hexagonal BO$_{9}$WY$_{3}$ in P6$_{3}$, No. 173 by r2SCAN (remark: signs depend on the cell's orientation) -> Pockels coefficient r$_{33}$ 1.70 pm/V, Pockels coefficient r$_{13}$ 0.23 pm/V, Pockels coefficient r$_{41}$ -0.14 pm/V, Pockels coefficient r$_{51}$ -0.03 pm/V